trigonal TiTa₃C₂ in P3m1 by r²SCAN -> lattice constant a 3.095 Å, unit-cell edge length c 9.855 Å, crystal density 12.49 g/cm^3, average nearest-neighbor distance 2.173 Å
monoclinic ordered ZnGa₀.₅Al₀.₅ in C2/m by r²SCAN -> lattice constant a 9.346 Å, lattice parameter b 2.807 Å, unit-cell edge length c 4.789 Å, crystal density 6.100 g/cm^3, average nearest-neighbor distance 2.759 Å, angle between the a and c axes of the conventional cell 99.68 deg
triclinic SnHfSiGeO₇ in P1, -2.4% uniaxial strain along [001] by r²SCAN -> lattice constant a 4.794 Å, lattice parameter b 5.593 Å, unit-cell edge length c 5.494 Å, crystal density 5.944 g/cm^3, average nearest-neighbor distance 1.764 Å, smallest first-neighbour distance of oxygen 1.629 Å
trigonal Y₂O₂Se in P3̄m1, -2% uniaxial strain along [11-20] by r²SCAN -> lattice constant a 3.832 Å, unit-cell edge length c 6.838 Å, crystal density 5.588 g/cm^3, average nearest-neighbor distance 2.402 Å, smallest first-neighbour distance of yttrium 2.265 Å, maximum first-shell bond length around yttrium 2.287 Å
monoclinic KNa₂POS₃ in Cm, at 0.5 GPa by r²SCAN -> lattice constant a 7.692 Å, lattice parameter b 9.535 Å, unit-cell edge length c 5.717 Å, crystal density 2.200 g/cm^3, average nearest-neighbor distance 2.098 Å, smallest first-neighbour distance of phosphorus 1.531 Å
TlSnGaF6 in P3 by GGA-PBEsol -> lattice constant a 5.691 Å, crystal density 5.524 g/cm^3, average nearest-neighbor distance 2.034 Å
orthorhombic NbMoRuPt in Pmmm by r²SCAN -> lattice constant a 3.909 Å, lattice parameter b 3.952 Å, unit-cell edge length c 3.972 Å, crystal density 13.13 g/cm^3, average nearest-neighbor distance 2.779 Å
orthorhombic TaVIr₂O₈ in Immm, +0.5% biaxial strain in the (001) plane by r²SCAN -> lattice constant a 6.216 Å, lattice parameter b 6.478 Å, unit-cell edge length c 6.489 Å, crystal density 9.461 g/cm^3, average nearest-neighbor distance 1.977 Å, smallest first-neighbour distance of iridium 1.994 Å
half-Heusler NbIrGe, -3% uniaxial strain along [111] by r²SCAN -> lattice constant a 5.964 Å, crystal density 11.21 g/cm^3, average nearest-neighbor distance 2.543 Å, smallest first-neighbour distance of germanium 2.545 Å, maximum first-shell bond length around germanium 2.595 Å, average transverse strain 0.893 %
rhombohedral PbSnSSe in R3m, +0.8% uniaxial strain along [1-100] by r²SCAN -> lattice constant a 4.261 Å, unit-cell edge length c 41.64 Å, crystal density 6.681 g/cm^3, average nearest-neighbor distance 2.884 Å, smallest first-neighbour distance of sulfur 2.812 Å, maximum first-shell bond length around sulfur 3.102 Å
orthorhombic CdHfO₃ in Cmcm by r²SCAN -> lattice constant a 3.133 Å, lattice parameter b 10.17 Å, unit-cell edge length c 7.692 Å, crystal density 9.185 g/cm^3, average nearest-neighbor distance 2.132 Å, mean interatomic distance between cadmium and its 8 nearest neighbouring atoms 2.487 Å
tetragonal IrRh₄Al₅ in P4/m by r²SCAN -> lattice constant a 6.664 Å, unit-cell edge length c 2.982 Å, crystal density 9.263 g/cm^3, average nearest-neighbor distance 2.578 Å